Calculated properties

With PBEsol, we obtain for Pd substituting for Pt in BaPt2Zn4 (space group P42/mnm) (1 in 8) an energy of substitution of 0.26 eV. With PET-OMAD-S (machine-learned potential), we obtain for a K atom occupying a Ca lattice site (K_Ca) in tetragonal CaCuO2 (space group No. 123) (1 in every 8 substituted) an energy of substitution of 3.94 eV.